Calculated properties

## monoclinic F7Sr2Y (space group P2_1/c)
r²SCAN results
crystallographic density Dx: 4.59 g/cc
formation energy ΔEcp relative to the most competing phases: 30 meV per atom
cohesive energy Ec: 5.71 eV/atom